Calculated properties

Ta4Se3S5 in R3m
functional: rev-vdW-DF2
remark: doubtful: it includes the strain energy of another functional's geometry
E − E(Cm order, 58% unlike pairs): 2.356 meV per atom

NaLi₃PtO₄ in #1, Cm configuration, 38% heteroatomic pairs
functional: WC
remark: doubtful: it includes the strain energy of another functional's geometry
E − E(Cm order, 58% unlike pairs): 81.10 meV per atom

ordered Zn₀.₃₇₅Hg₀.₆₂₅Se₀.₅Te₀.₅ in #156, Cm configuration, 50% heteroatomic pairs
functional: revTPSS
remark: doubtful: it includes the strain energy of another functional's geometry
E − E(Cm order, 58% unlike pairs): -5.828 meV per atom

Ga₂Al₂BAs₅ in #1, P1 configuration, 63% heteroatomic pairs
functional: GFN1-xTB (tight binding)
remark: doubtful: it includes the strain energy of another functional's geometry
E − E(Cm order, 58% unlike pairs): -0.511 meV per atom